compound; symmetry; method; result
AuPdO2; P6_3/mmc, No. 194; r²SCAN; E_f 0.10 eV/atom
TiTaC; P21/m; GGA-PBEsol; "average DOS within approximately ±0.2 eV of the Fermi level 0.790 states/eV per atom; ħω_p (directional average) 3.288 eV; ρ_0λ averaged over transport directions 13.31 10⁻¹⁶ Ω m²"